Calculated properties

CH2OH on Ru(0001) with 1.3 DMBD nm⁻² preadsorbed, 1.59 nm² cell, dmbd: 2,3-dimethylbutadiene | rev-vdW-DF2 | q_ads (Bader) -0.28 e | ΔWF on adsorption -0.13 eV | largest harmonic frequency of the adsorbed species 3513 cm^-1